First-principles data

| compound | symmetry | system | theory | remark | integrated p spin density inside the atomic PAW sphere [electrons] |
|---|---|---|---|---|---|
| polar orthorhombic HfO2 | Pca2_1, #29 | Ta_Hf-Sc_Hf, charge +1, spin 1/2, about C1 symmetry, nucleus: O with 3 Hf at 2.04 to 2.15 Å, 2.75 Å from the atom with the most spin | HSE06 hybrid DFT | the electron may be partly the host's own | 0.023 |
| alpha-Al2O3 | R-3c, #167 | Y_Al-C_O, charge +3, spin 1/2, about C1 symmetry, nucleus: O with 1 C at 1.41 Å, 2 Al at 1.91 to 2.11 Å and 1 Y at 2.39 Å, 1.41 Å from the atom with the most spin | HSE06 hybrid DFT | - | 0.045 |